Calculations on *RuO₃ → *RuO₂ + *O over Ru(10-15) with r2SCAN+rVV10//rev-vdW-DF2 (remark: the same calculation in rev-vdW-DF2 missed its lab check; the barrier may be too low, as DFT didn't follow the whole path) yield an activation barrier from the adsorbed reactant of 0.15 eV and an energy of the transition state relative to the gas-phase reactant of -6.87 eV.

With rev-vdW-DF2, we obtain for *SiHCl₃ → *SiCl₃ + *H over Mo(111) (remark: this method missed its lab check; it probably has a faster way to split; the saddle is mainly another motion than the bond's breaking; further bonds break past the saddle) an activation barrier from the adsorbed reactant of 0.01 eV and an energy of the transition state relative to the gas-phase reactant of -0.70 eV.

Calculations on the reaction RhCl(PF3)2* → RhCl(PF3)* + PF3* on Rh(111) precovered with 3.8 NH per nm² (1.57 nm² cell) with r2SCAN+rVV10//rev-vdW-DF2 (remark: the same calculation in rev-vdW-DF2 missed its lab check on clean surfaces' barriers; it may split as it lands; the slab's lower magnetic state isn't used) yield an activation barrier from the adsorbed reactant of 0.18 eV.

Calculations on the reaction acac* → CH3CCHC(CH3)O* + O* on Si-terminated CoSi2(111) (acac: acetylacetonate) with optB88-vdW//rev-vdW-DF2 (remark: the same calculation in rev-vdW-DF2 missed its lab check) yield an activation barrier from the adsorbed reactant of 0.39 eV.